First-principles data

formula & system & theory & remark & electronic reaction energy [eV] & reaction free energy with each gas at 1 bar (200 °C) [eV] & reaction free energy with each gas at 1 bar (300 °C) [eV] & reaction free energy with each gas at 1 bar (400 °C) [eV] \\
\hline
reaction MoCl₅(g) + 5/2 CH₃OH(g) → Mo(s) + 5/2 HCHO(g) + 5 HCl(g), per Mo atom deposited & - & optB88-vdW//rev-vdW-DF2 & this method missed its lab check, putting depositions too far uphill & 3.81 & 0.66 & 0.14 & -0.38 \\
reaction Co(acac)2(g) → Co(s) + 3 C2H4(g) + 4 CO(g) + H2(g) & acac: acetylacetonate & r2SCAN+rVV10//rev-vdW-DF2 & this method missed its lab check, putting depositions too far uphill & 7.76 & 1.84 & 0.75 & -0.32 \\
Ti(C₆H₆)₂(g) + 2 SiH₃CH₃(g) → TiSi₂(s) + 2 C₆H₆(g) + 2 H₂(g) + 2 CH₄(g) & - & rev-vdW-DF2 & this method missed its lab check, putting depositions too far uphill & -2.45 & -3.93 & -4.25 & -4.56 \\
reaction Mo((CH3)3CN)2(N(CH3)2)2(g) + 2 SiH4(g) → MoSi2(s) + (CH3)3CNH2(g) + CH3C(CH2)CH3(g) + 2 CH3NCH2(g) + 9/2 H2(g) + 1/2 N2(g) & - & optB88-vdW//rev-vdW-DF2 & this method missed its lab check, putting depositions too far uphill & 1.24 & -3.02 & -3.81 & -4.61 \\
the reaction 2 WOCl4(g) → W(s) + WO2Cl2(g) + 3 Cl2(g) & - & rev-vdW-DF2 & this method missed its lab check, putting depositions too far uphill & 7.04 & 5.66 & 5.40 & 5.14 \\
reaction Cu(hfac)(cod)(g) + 4 O2(g) + 5/3 NH3(g) → Cu(s) + cod(g) + 5 CO2(g) + 5/6 N2(g) + 6 HF(g) & cod: 1,5-cyclooctadiene, hfac: hexafluoroacetylacetonate & optB88-vdW//rev-vdW-DF2 & this method missed its lab check, putting depositions too far uphill & -17.87 & -22.35 & -23.23 & -24.12 \\
reaction 3 HfBr4(g) + 4 NH3(g) → Hf3N4(s) + 12 HBr(g) & - & RPBE//rev-vdW-DF2 & this method missed its lab check, putting depositions too far uphill & 10.63 & 6.78 & 6.25 & 5.72 \\
reaction CoCp(CO)2(g) + 4 SiH3Cl(g) → CoSi2(s) + CpH(g) + 2 SiCl2(g) + 2 CO(g) + 11/2 H2(g) & - & r2SCAN+rVV10//rev-vdW-DF2 & this method missed its lab check, putting depositions too far uphill & 3.39 & -0.18 & -0.85 & -1.53 \\
reaction 1/2 [NiCl2]2(g) + chd(g) → Ni(s) + C6H6(g) + 2 HCl(g) & chd: 1,3-cyclohexadiene & RPBE//rev-vdW-DF2 & this method missed its lab check, putting depositions too far uphill & -0.89 & -1.80 & -1.95 & -2.10 \\
the reaction Ru(C6H6)(chd)(g) + 8 H2(g) → Ru(s) + C6H6(g) + 6 CH4(g) & chd: 1,3-cyclohexadiene & optB88-vdW//rev-vdW-DF2 & this method missed its lab check, putting depositions too far uphill & -7.45 & -5.63 & -5.49 & -5.32 \\
the reaction Hf(CH3)2Cp2(g) + 1/2 Si2H6(g) → HfSi(s) + 2 CpH(g) + 1/2 C2H4(g) + 1/2 H2(g) + CH4(g) & - & RPBE//rev-vdW-DF2 & this method missed its lab check, putting depositions too far uphill & -0.09 & -1.62 & -1.94 & -2.25 \\
the reaction Ru(dmbd)(CO)3(g) + Al(C2H5)3(g) → RuAl(s) + dmbd(g) + 3 C2H4(g) + 3 CO(g) + 3/2 H2(g) & dmbd: 2,3-dimethylbutadiene & optB88-vdW//rev-vdW-DF2 & this method missed its lab check, putting depositions too far uphill & 4.22 & -0.61 & -1.49 & -2.36 \\